At the r²SCAN+rVV10 level, a film of cubic ZrN(100) on tetragonal Fe2B(001) shows an ideal work of separation (W_sep) of 2.98 J/m2, a smallest cross-interface atomic separation of 1.54 Å and a contact potential difference Φ(ZrN) − Φ(Fe2B) of -3.34 eV. According to r²SCAN+rVV10 with HSE06 band edges, cubic BaS(100) on cubic K2PdCl6(100) has an Ev(BaS) - Ev(K2PdCl6) of 1.80 eV and an Ec(BaS) - Ec(K2PdCl6) of 2.73 eV.